Calculated properties

CoSi2 (Fm-3m), cleavage through a sheet of interstitial O in the (111) plane, fluorite-type structure, 2.05 O per nm² or 1 per 4 primitive cells of the plane, neutral cell, cut between atomic planes 1.53 Å apart, with Si outermost on both sides by r2SCAN+rVV10 on r2SCAN geometries (remark: not checked against measurements) → change in the rigid work of separation per O atom (from the pure crystal's) 0.08 eV, peak traction (in rigid separation, estimated at r2SCAN's peak opening) 31.8 GPa, relative change in the peak traction (from the pure crystal's, estimated at r2SCAN's peak opening) -0.2 %